Computed values

MACE-MPA-0 (machine-learned potential) run on MoCrS4 in P-6m2, #187, neutral S-site vacancy (VS) (next to 3 Cr), 24-atom host supercell, chemical potentials taken from the elemental phases (remark: doubtful: it includes the strain energy of another functional's geometry) finished: E_f = 0.92 eV
PET-OMAD-S (machine-learned potential) run on Al3As2Sb in I-4m2, #119, neutral antisite Al on the As sublattice (AlAs), 30-atom host supercell, chemical potentials taken from the elemental phases finished: E_f = 3.29 eV
r²SCAN+D3(BJ) run on In2GaAlP4 in I-4, #82, neutral In-site vacancy (VIn) (site 1 of 2), 32-atom host supercell, chemical potentials taken from the elemental phases (remark: doubtful: it includes the strain energy of another functional's geometry) finished: E_f = 4.77 eV
vdW-DF-cx run on TiTaNbC3 in Imm2, #44, neutral C-site vacancy (VC) (site 2 of 3), 30-atom host supercell, chemical potentials taken from the elemental phases (remark: doubtful: it includes the strain energy of another functional's geometry) finished: E_f = 0.58 eV
DFT (PBE) run on PdSeS in Pca21, neutral Pd vacancy, 24-atom cell, from the pure elements (remark: doubtful: it relaxed to a cell whose proportions differ from the given one's by over 8%) finished: E_f = 1.92 eV
DFT (PBE) run on CoNiSi4 in R-3m, #166, neutral Co self-interstitial (Co_{i}), 24-atom host supercell, chemical potentials taken from the elemental phases (remark: doubtful: it includes the strain energy of another functional's geometry) finished: E_f = 0.39 eV
PET-OMat-S (machine-learned potential) run on LiBiO3 in R-3, #148, neutral Li self-interstitial (Li_{i}), 40-atom host supercell, chemical potentials taken from the elemental phases finished: E_f = -3.02 eV
DFT-LDA run on willemite-II Si3N4 in I-43d, neutral N vacancy, 28-atom cell, N-rich (remark: doubtful: it includes the strain energy of another functional's geometry) finished: E_f = 6.25 eV